Calculated properties

| Crystal | Space group | Case | Method | Result |
|---|---|---|---|---|
| LaScNi10 | Pmmm, No. 47 | V_{Ni}^{0} defect (site 5 of 5), 24-atom supercell, elemental reference states | PBEsol | defect formation energy 1.77 eV |
| PtPd2Te3Se3 | P3m1, No. 156 | - | PBEsol | density of states within about 0.4 eV of the Fermi level 0.426 states/eV per atom |